Calculated properties

| formula | space group | theory | result |
|---|---|---|---|
| Cu1 Rh1 S4 Sn1 | Imma | r2SCAN | calculated band gap 0.85 eV |
| Sr2PO3N | C2/m | r2SCAN | calculated density 4.62 g/cm^3; energy relative to competing phases 62 meV atom⁻¹; cohesion energy 5.48 eV atom⁻¹ |